Simulation summary

formula  space group  method  result
SrCaZn2As3  C2/m  r2SCAN shifted to the HSE06 gap  principal index of refraction at λ = 589 nm with vibration direction 58° from c 3.47; n (E ∥ b, λ = 589 nm) 3.61; n (λ = 589 nm, E at 21° to a) 3.61
NiS3O9  Cc  r2SCAN+U shifted to the HSE06 gap  principal index of refraction at λ = 589 nm with vibration direction 25° from c 1.63; n (E ∥ b, λ = 589 nm) 1.68; n (λ = 589 nm, E at 61° to a) 1.75
In12Ga4Ir2O15  No. 34  r2SCAN shifted to the HSE06 gap  refractive index n_a at 589 nm 2.80; n (E ∥ b, λ = 589 nm) 2.87; refractive index along the c axis at 589 nm 2.60
SrGeN2  No. 61  r2SCAN shifted to the HSE06 gap  refractive index n_a at 589 nm 2.29; n (E ∥ b, λ = 589 nm) 2.28; refractive index along the c axis at 589 nm 2.32
BaCu2Se2  No. 62  r2SCAN shifted to the HSE06 gap  refractive index n_a at 589 nm 3.20; n (E ∥ b, λ = 589 nm) 3.10; refractive index along the c axis at 589 nm 3.43
Cs2Rb3Br3F2  No. 139  r2SCAN+rVV10 shifted to the HSE06 gap  ordinary index n_o at 589 nm (E ⊥ c) 1.59; refractive index along the c axis at 589 nm 1.58
KVO2(SO4)  No. 19  r2SCAN shifted to the HSE06 gap  refractive index n_a at 589 nm 1.91; n (E ∥ b, λ = 589 nm) 1.92; refractive index along the c axis at 589 nm 1.82
lorandite (TlAsS2)  -  r2SCAN+rVV10 shifted to the HSE06 gap  n (λ = 589 nm, E at 42° to a) 3.03; principal index of refraction at λ = 589 nm with vibration direction 27° from c 3.22; n (E ∥ b, λ = 589 nm) 3.31